Formula, Symmetry, Case, Theory, Remark, Result
ordered LiGaSe1.5Te0.5, C2, biaxially strained by +2% in the (010) plane, r2SCAN, -, softest optical mode frequency at q = 0 (negative if unstable) 67.52 1/cm; average high-frequency dielectric constant 5.739; directionally averaged long-wavelength refractive index 2.396
CaYSe2, P4/mmm, -, HSE06, doubtful: it includes the strain energy of another functional's geometry, formation energy per atom -2.07 eV/atom
Ni2CuIn, Fm-3m, -, HSE06, -, DOS within ~0.2 eV of EF 0.431 states/eV per atom; Fermi-surface average of vF 7.065 10⁵ m/s
Ca3YLu2Co6, Cmmm, -, BEEF-vdW, -, calculated band gap 0.00 eV